Simulation summary

Ga4NP3 (P3m1), at 12 GPa
functional: LDA
calculated band gap: 0.0 eV

BaAuAg (C2/m, no. 12), -1.5% [100] uniaxial strain
functional: MACE-MPA-0 (machine-learned potential)
volume: 30 Å³ per atom

C10H14O4Pt (P-1, no. 2), ε_biax = -2.4% in the (001) plane, all other strains zero
functional: HSE06+D3
calculated band gap: 3.6 eV

ordered Nb2In0.5Ga0.5C (P-6m2, no. 187)
functional: PET-MAD-S 1.6 (machine-learned potential)
volume: 15 Å³ per atom

Cu2PbSeS2 (Cc, no. 9), lattice fixed to that of Cu2GeSeS2
functional: r²SCAN
density of states within about 0.4 eV of the Fermi level: 0.376 states/eV per atom
shear modulus (Hill average): 14.21 GPa
Young's modulus (Hill average): 40.90 GPa
Poisson's ratio (Hill average): 0.439
longitudinal speed of sound in a polycrystal: 4.367 km/s
transverse speed of sound in a polycrystal: 1.440 km/s

Co3PdNi2 (Amm2, no. 38)
functional: HISS
net magnetic moment: 1.3 μB per atom

ordered CGe0.25Si1.75 (P3m1, no. 156)
functional: r²SCAN
density: 3.059 g/cm³
mean distance to the nearest neighbour: 1.981 Å
lattice constant a: 3.423 Å
lattice constant c: 16.97 Å
mean distance from the C site to its 4 nearest neighbours: 2.007 Å

Sc4CoCu2Ga (R-3m, no. 166), ε_biax = +2.4% in the (10-10) plane, all other strains zero
functional: HSE06
density of states within about 0.2 eV of the Fermi level: 0.503 states/eV per atom
energy relative to the unstrained cell: 12.81 meV/atom
mean in-plane stress, positive in tension: 4.723 GPa

BaTiAs2O8 (P-3)
functional: r²SCAN
calculated band gap: 3.3 eV

Co3Si (P63/mmc, no. 194), +1.5% [1-100] uniaxial strain
functional: r²SCAN+rVV10
calculated band gap: 0.0 eV
experiment: unstrained Co3Si (phase not stated): band gap 0 eV (metallic, no gap)

Al2Se3 (I41md, no. 109)
functional: r²SCAN
hole mass (harmonic mean over directions): 0.629 m_e
shear modulus (Hill average): 18.06 GPa
Young's modulus (Hill average): 44.81 GPa
elastic constant C11: 73.54 GPa
elastic constant C12: 12.45 GPa

Ba2Cu4Sn3Bi (P-4m2)
functional: HISS
volume: 24 Å³ per atom